PET-MAD-S 1.6 (machine-learned potential) predicts that Ta10Ge7 (space group P-31m) has an elastic constant C44 of 78.80 GPa, a Hill-averaged Poisson ratio of 0.274, a longitudinal wave velocity of the polycrystalline aggregate of 4.567 km/s, a transverse elastic wave velocity in the polycrystal of 2.547 km/s and a Debye temperature from elastic constants of 331.6 K.